formula, symmetry, case, theory, remark, IP [eV]
Ba2NiF6(0001) surface, P-3m1, 9.0 Å thin film, SOGGA, -, 3.89
ordered Zr0.5Ti0.5O2(100) surface, P-421m, 7.1 Å thin film, HSE06, -, 8.62
In2Ga2AsSb3, P3m1, "(11-20) surface, 8.8 Å film", PBEsol, -, 4.84
WMo3Se4Te4, -, "neutral antisite Mo on the Se sublattice (site 3 of 4) in a sheet, supercell of 72 atoms", LDA, doubtful, 4.84
ZrS2I2, P-1, "2D slab, 1L", HISS, -, 7.07
HfZrSSe3, Cm, "2D slab, 3L", HISS, doubtful, 6.63
ordered Si0.5Ge0.5(001) surface, Pnnm, 7.9 Å thick hydrogen-passivated film, LDA, -, 4.57
Na2BaSiSe4(100) surface, I-42m, 3.7 Å thin film, HSE12s, -, 6.05
SrScAgTe3(010) surface, P21/m, 8.5 Å thin film, AM05, -, 4.78
MgSbSe2Br, -, "slab cut parallel to the (110) plane, ≈11-Å-thick layer with the outermost Br substituted by Cl, indices in the ordered crystal's lattice basis", WC, -, 5.75
RaAg2SiSe4, I222, "(010) surface, 10.9 Å film", r2SCAN, -, 5.08
CsRbZn2P2(11-20) surface, P-3m1, 8.1 Å thin film, r2SCAN, -, 3.42
Fr5AuBr4, I4/mmm, "(100) surface, 7.8 Å film", HSE06, -, 4.35
SrAlSiH, -, "slab cut parallel to the (11-20) plane, ≈8-Å-thick layer", rev-vdW-DF2, -, 4.27
ordered Sn0.5Ge0.25Si0.25(110) surface, I-42d, 6.4 Å thick hydrogen-passivated film, PBEsol, -, 4.64
LiSnBr3, -, "neutral vacant Sn site in a sheet, supercell of 20 atoms", r2SCAN, doubtful, 6.28